Simulation summary

interstitial O at the coincidence interface of C54 TiSi2(001) with N-terminated TiN(111), most stable site, one solute atom per 1.38 nm², matched at 7:19 surface cells, rotated by 4.2°, TiN strained by -3.1% and -3.6%, with a the shortest axis and c the longest / r2SCAN (remark: an idealized interface, with no sites tried inside the TiN) / shortest O-Si distance from the solute: 1.73 Å / shortest O-Ti distance from the solute: 2.17 Å / shortest O-N distance from the solute: 2.33 Å / Bader charge of the O solute: -1.67 e / Voronoi volume of the O solute: 11.1 Å³